DFT results

DFT-HSE06 gives Pb substituting for Zr in baddeleyite (zirconium(IV) oxide) (total spin moment of 1 μB in the +1 charge state and 0 μB in the 0 charge state) (remark: such energies were too low in their lab check) an Eem for electron capture at q = +1 (vertical, if radiative) of 3.47 eV.
DFT-r2SCAN gives an O atom (bonded to 3 Ga; 2.61 Å from the defect) at an O vacancy holding two H (charge +2; as one H on metal and a hydroxyl; the missing O was bonded to 3 Ga; nearest metals Ga at 1.7 Å, Ga at 2.1 Å, Ga at 2.9 Å, Ga at 3.3 Å and Ga at 3.4 Å) in glassy Ga2O3 (remark: not checked against measurements; a learned potential made the glass; without the cell's charged background, about 0.2 eV higher per unit of positive charge; with the core hole its sign may differ) an O 1s BE shift (initial state only) vs. mean O BE of the defect-free film of 0.05 eV and an initial-state O 1s core-level shift (CLS) from the same atom's binding energy in the pristine structure of 0.28 eV.
rev-vdW-DF2 predicts that the reaction Ir(C2H4)2(Cp)* → Ir(C2H4)2* + (Cp)* on Ir(111) precovered with 1.2 (Cp) per nm² (1.61 nm² cell) (remark: this method missed its lab check on clean surfaces' barriers; the clean surface's value is doubtful; DFT didn't follow the whole path; it binds differently on the clean surface) has a coverage-induced shift of the transition-state energy from its clean-surface value, both relative to the gas phase of 0.63 eV.
RPBE//rev-vdW-DF2 predicts that the surface reaction cyclo[C(CH3)(NCH3)N(CH3)Si](a) → SiC(CH3)(NCH3)2(a) on the Co(0001) facet (remark: not checked against measurements) has an energy of reaction with all species adsorbed separately of 0.65 eV.
HSE06 on r2SCAN geometries gives a Ga atom (bonded to 4 O; 2.94 Å from the defect) at interstitial H (charge +1; as a hydroxyl; nearest metals Ga at 2.3 Å, Zn at 2.5 Å, Zn at 2.5 Å, Ga at 2.9 Å and Ga at 3.1 Å) in amorphous ternary oxide containing gallium and zinc in a mole ratio of 2 to 1 (remark: such values missed their lab check; a learned potential made the glass) a C_Q(⁷¹Ga) of -8.6 MHz.
DFT-HSE06 gives the complex formed by La substituting for Hf and H at an interstitial site in hafnium(IV) silicate (HfSiO4) (No. 141) (ground-state structure at each charge state q) (remark: the supercell may bias an open shell's anisotropy; not checked against measurements) a lowest principal value of the defect elastic dipole, q = +2, Fermi energy at the valence-band maximum (expansion positive) of 24.2 eV, an elastic dipole P_mid (intermediate eigenvalue, positive for outward expansion of the crystal), charge +2, EF = VBM of 28.5 eV and a largest principal elastic dipole component, q = +2, Fermi level referenced to and set at the VBM (positive sign for lattice dilation) of 39.2 eV.
r2SCAN+rVV10 predicts that the reaction SiH4(g) → SiH3* + H* (dissociative adsorption; SiH3 goes to the P atom and H to the In atom) at two bonded surface atoms (bare In and bare P) on (111)A-oriented InP with a clean 2×2 surface (A = 1.80 nm² per surface cell) has a zero-point vibrational energy (ZPVE) correction to the barrier height, measured from the adsorbed state of -0.03 eV, a zero-point correction to ETS, with the separated reactants as the zero of energy of 0.00 eV, a change in the pre-reaction adsorption energy on including ZPE of 0.03 eV and a ΔZPE of reaction (separated reactants → product) of 0.02 eV.
PBEsol ΔSCF on r2SCAN+rVV10 geometries predicts that a C atom (bonded to O and Co, and to O of the surface; one of 2 alike) of intact adsorbed CoCp(CO)2 on clean (001)-oriented monoclinic HfO2 surface (adsorbed at a surface density of 0.95 × 10¹⁴ per cm²) (remark: not checked against measurements; the surface is metastable, as it has a lower form; a bond of the surface opens; less sure, as electrons probably drifted into a level that the hole pulls down) has a core-level C 1s binding-energy shift (relative to C bonded to O and Co in gaseous CoCp(CO)2) of -0.11 eV.